formula; space group; theory; result
CaAs2O6; P-31m; HSE06; calculated Eg^dir 6.01 eV
Bi4Ti2SnO12; R3; r²SCAN; cell volume per atom 13.2 Å3/atom
Nb7MoC8; Fm-3m; r²SCAN; total magnetic moment per atom 0.00 μB per atom
ThCo2B6; Immm; r²SCAN; cell volume per atom 9.2 Å3/atom